{"formula": "elementary step CH3CCH3* → CH3CCH2* + H* at the N/Ti-terminated (100) surface of TiN", "xc": "RPBE//rev-vdW-DF2", "activation energy from the adsorbed reactant [eV]": 0.94}
{"formula": "gas-phase reaction ZnHCl → ZnCl + H", "xc": "ωB97M-V//PBE0-D3(BJ)", "BDE at 298 K [kJ mol⁻¹]": 337.7, "ΔG_r at 298 K and 1 bar [kJ mol⁻¹]": 303, "ΔG_r at 500 K and 1 bar [kJ mol⁻¹]": 280, "ΔG_r at 700 K and 1 bar [kJ mol⁻¹]": 256}
{"formula": "monoclinic hafnium(IV) oxide", "sg": "No. 14", "case": "N–H complex (N_i–H_i), total magnetic moment 1 μB for q = +3 and 0 μB for q = +2, metastable configuration at q = +2", "xc": "DD-r2SCAN", "remark": "the pair isn't bound at some charges; the host also self-traps holes; such barriers missed their lab check, and real ones can be far lower", "classical hole capture barrier at charge +2 from the configuration coordinate diagram [eV]": 0.03, "hole capture barrier from Marcus theory (initial charge state +2) [eV]": 0.01}
{"formula": "bare Mo(110)", "case": "ordered monolayer of the carboxylic acid C7H6O2 (R-COOH → RCOO* + ½ H2, R = phenyl)", "xc": "BEEF-vdW on rev-vdW-DF2 geometries", "remark": "this kind of calculation missed its lab check; at one density or more, a carboxylate has bent over, and binds through its carbon too", "most favourable monolayer density in terms of energy per molecule (of 3.58, 4.09 and 4.77) [molecules/nm²]": 3.58}
{"formula": "amorphous MgAl2O4", "case": "reaction Mg-O + H2O → Mg-OH + H-O of one molecule with one Mg-O bond, at one 2.08 Å bond picked as typical, with the attacked Mg bonded to 5 O, and the leaving O to 1 Al and 3 Mg at angles of 89°, 109° and 128° to the bond", "xc": "transition-state theory on r2SCAN+rVV10", "remark": "not checked against measurements; a learned potential made the glass; other bonds change too; may be several orders of magnitude too high; the search is unsure in glasses with a metal; no tunnelling or back reaction", "log10 of the reaction rate per bond in s⁻¹ at 25 °C, in equilibrium with the gas at 1 bar": -15.4}
{"formula": "decomposition of adsorbed SiHOC(CH3)(CHC(CH3)(O)) to adsorbed SiOC(CH3)(CHC(CH3)(O)) and an adsorbed hydrogen atom on the silicon-terminated (011) surface of IrSi (indexed with b < a < c)", "xc": "RPBE//rev-vdW-DF2", "activation energy from the adsorbed reactant [eV]": 0.68}
{"formula": "gas-phase dissociation InCl(OiPr)⁻ → In(OiPr)⁻ + Cl", "xc": "ωB97M-V//ωB97X-D3(BJ)", "remark": "not checked against measurements", "dissociation energy D_0 [eV]": 4.88}
{"formula": "Ru_Si at the (110) twin boundary of MnP-type NiSi", "case": "areal solute density 1/0.68 nm⁻²", "xc": "DFT-r2SCAN", "remark": "not checked against measurements", "segregation energy at the most stable site, relative to a substitutional site in bulk NiSi (negative = favorable segregation) [eV]": -1.20}
{"formula": "one Sb atom on a free-standing trigonal-prismatic (1H) WS2 monolayer missing one S atom from its upper face", "xc": "rev-vdW-DF2 on r2SCAN+rVV10 geometries", "remark": "the same calculation in r2SCAN+rVV10 missed its lab check", "depth of the deepest binding site below the free-atom energy (positive if bound) [eV]": 3.11, "saddle-point energy for permeation relative to the free atom [eV]": 4.80, "relative energy of the deepest site (zero: adatom on pristine sheet) [eV]": -2.82, "transition-state energy for passing through the sheet, relative to an adatom on the pristine sheet [eV]": 5.09}
{"formula": "hydroxylated monoclinic ZrO2(-111), with 4.5 bridging OH per nm²", "case": "surface Zr atom (bonded to 7 O; 1.5 Å below the adsorbate-free surface's top heavy atom) beside reacted benzotriazole (split into C6H4N3 (on Zr) and H (on O)), coverage 0.75 per nm²", "xc": "r2SCAN+rVV10", "remark": "other products may be lower", "shortest Zr-O bond distance [Å]": 2.06, "maximum bond distance r_max(Zr–O) [Å]": 2.32}
{"formula": "non-polar orthorhombic (Pbcn) HfO2 with Ce on 12.5% of the cation sites, with the dopants filling adjacent cation planes in turn, normal to the polar phase's a axis", "case": "stress-free, Hf28Ce4O64 cell", "xc": "r2SCAN+rVV10", "mean net Bader charge of Ce [e]": 2.42, "mean net Bader charge of Hf [e]": 2.74, "mean net Bader charge of O [e]": -1.35}
{"formula": "the Σ25 (430)[001] symmetric tilt grain boundary in diamond-cubic Si", "xc": "DFT-r2SCAN", "remark": "not checked against measurements; may depend on the cell's size", "W_sep [J m⁻²]": 2.69}
{"formula": "Rh", "sg": "Fm-3m", "case": "Mo migration by the vacancy mechanism, path: the lowest for long-range travel, on Rh's site, paired with a vacancy of Rh", "xc": "DFT-PBEsol", "remark": "this method missed its lab check", "migration volume (positive if pressure raises the barrier) [Å^3]": 2.0, "strain derivative of the migration barrier for biaxial strain in the (111) plane (tensile positive), minimum over orientations [meV/%]": -56, "dE_m/dε for in-plane biaxial strain, (111) plane (ε > 0 in tension, max. over orientations) [meV/%]": -54, "(∂E_m/∂ε)_min over orientations, uniaxial stress along [100], tension positive [meV/%]": -109, "(∂E_m/∂ε)_max over orientations, uniaxial stress along [100], tension positive [meV/%]": 33}
{"formula": "alpha-trisilicon tetranitride", "case": "As-for-N substitution (As_N), 6c site, 3-fold coordinated by silicon, average site–Si distance 1.73 Å", "xc": "r2SCAN with HSE06 band edges", "remark": "such peaks were too low in GaN", "peak photon energy emitted if electron capture by the +1 charge state is radiative [eV]": 3.99}
{"formula": "gaseous SnF2Br", "case": "name: bromodifluorotin", "xc": "binary-encounter-Bethe (BEB) theory on Hartree-Fock orbitals with an ωB97M-V threshold", "remark": "not checked against measurements", "electron-impact ionization rate constant (Maxwellian EEDF, T_e = 2 eV) [m³/s]": 1.3e-16, "electron-impact ionization rate constant (Maxwellian EEDF, T_e = 3 eV) [m³/s]": 1.3e-15, "electron-impact ionization rate constant (Maxwellian EEDF, T_e = 5 eV) [m³/s]": 9.4e-15, "electron-impact ionization rate constant (Maxwellian EEDF, T_e = 10 eV) [m³/s]": 5.3e-14}
{"formula": "adsorbed SiH on Ir(211)", "xc": "r2SCAN+rVV10//rev-vdW-DF2", "remark": "the same calculation in rev-vdW-DF2 missed its lab check", "formation energy (reference species: SiH4(g), H2(g)) [eV]": -3.22}
{"formula": "Mo in place of one Si atom in the top plane of the Ru/Si-terminated CsCl-type RuSi(110) surface", "xc": "rev-vdW-DF2", "vertical position of Mo above the clean surface's outermost atoms [Å]": 0.05, "Mo displacement from the ideal lattice site [Å]": 0.05, "Mo–Ru nearest-neighbour distance [Å]": 2.62, "Mo–Si nearest-neighbour distance [Å]": 2.80, "Bader charge of the molybdenum atom [e]": 0.71, "largest shift in a host atom's position [Å]": 0.17}
{"formula": "aqueous equilibrium [SnCl3]⁻ + Cl⁻ ⇌ [SnCl4]²⁻", "xc": "ωB97M-V/C-PCM//B3LYP-D4 with no outer waters", "remark": "the same calculation in ωB97M-V/SMD missed its lab check", "log K for binding at 25 °C": -1.6}
{"formula": "dehydrated a-SiO2 surface carrying free OH groups (1.4 per nm²) alongside strained, exposed Si atoms", "case": "N atom (bonded to 3 Si, and to Si of the surface) of intact adsorbed trisilylamine, 0.69 nm⁻² coverage", "xc": "r2SCAN ΔSCF on r2SCAN+rVV10 geometries", "remark": "not checked against measurements; one small patch, and a learned potential made the glass; the surface is metastable, as it has a lower form; at best metastable, as a reacted form is lower", "N 1s binding energy shift relative to N bonded to 3 Si in gas-phase SiH3(NSi2H6) [eV]": 1.49, "initial-state part of BE(N 1s) − BE(1s of N bonded to 3 Si in SiH3(NSi2H6) gas) [eV]": 2.44, "final-state term of ΔBE(N 1s) vs. gas-phase SiH3(NSi2H6) (reference N bonded to 3 Si) [eV]": -0.95}
{"formula": "ZnF2(110) surface", "case": "reaction Zn* + F* + C2H6(g) → Zn(C2H5)* + HF(g) at a top Zn atom (originally bonded to 5 F), surface area of 1.65 nm² per cell", "xc": "ωB97M-V//r2SCAN+rVV10", "remark": "not checked against measurements; a state may be metastable", "ligand uptake energy (negative = exothermic) [eV]": 2.14}
{"formula": "gas-phase reaction WCl4 → WCl3 + Cl", "xc": "a collision-limit estimate on PBE0-D3(BJ) with Lindemann falloff", "remark": "not checked against measurements", "log10 of an upper bound on the rate constant in s⁻¹ at 300 °C, in 100 Pa of N2": -17.1}
{"formula": "amorphous In-Ga-Zn oxide (In:Ga:Zn = 1:3:2)", "case": "O atom (bonded to 1 In, 2 Ga and 1 Zn; 2.95 Å from the defect) at an O vacancy holding two H (charge +2; as one H on metal and a hydroxyl; the missing O was bonded to 2 In and 1 Ga; nearest metals Ga at 1.9 Å, In at 2.1 Å, In at 2.2 Å, Ga at 3.2 Å and Ga at 3.2 Å)", "xc": "LAK on r2SCAN geometries", "remark": "such values missed their lab check; a learned potential made the glass", "¹⁷O quadrupolar coupling constant C_Q [MHz]": -1.42}
{"formula": "2H-MoS2", "sg": "P63/mmc", "case": "N on S's site next to a vacancy of S, 2H polytype, at the measured lattice, charge +1, atom: S with 3 Mo at 2.37 to 2.42 Å, 3.3 Å from the defect", "xc": "r2SCAN ΔSCF", "remark": "such values missed their lab check, which had only other elements", "initial-state contribution to the S 2p core-level shift relative to the perfect crystal [eV]": 0.51}
{"formula": "hydrogen interstitial near the interface between monoclinic HfO2(001) and amorphous SiO2", "case": "in m-HfO2, 5.6 Å from interface 2, coordinated to 1 O for q = +1 and 3 Hf for q = -1", "xc": "DFT-HSE06", "remark": "one site in one model", "spin-only total magnetic moment of the supercell, charge state +1 [Bohr magnetons]": 0.00, "d_min of the H atom (bond to O, q = +1) [Å]": 0.964, "Q(H) from IAO analysis, charge state +1 [e]": 0.38}